Computed values

ZrNi6In2Ga4 in P6/mmm
functional: r²SCAN+rVV10
net moment: 0.04 μB per atom

Sr2Nb2O7 in No. 227
functional: DFT-PBEsol
shear modulus: 94 GPa
Young's modulus: 234 GPa

Ba4O(O2)3 in C2/m
functional: DFT-HSE06
calculated least direct gap: 3.93 eV
density: 5.61 g/cm³
energy above competing phases: -4 meV/atom

CuAu2Zn in Fm-3m
functional: DFT-r2SCAN
density: 14.46 g/cm³
energy above competing phases: -6 meV/atom
cohesive energy: 3.18 eV/atom
states at Fermi level: 0.27 per eV per atom